Cs2PdF4 (space group I4/mmm, tetragonal)
functional: r2SCAN+rVV10
heat of formation: -2.40 eV/atom

InOF (space group Fddd, orthorhombic)
functional: r2SCAN meta-GGA
heat of formation: -2.24 eV/atom

ScCl3 (space group R-3, rhombohedral)
functional: optB86b-vdW
heat of formation: -2.36 eV/atom
measured: formation enthalpy = -925.1 kJ/mol (298 K)

Be3ZnPo2Te2 (space group Pm, monoclinic)
functional: r2SCAN+rVV10
heat of formation: -0.29 eV/atom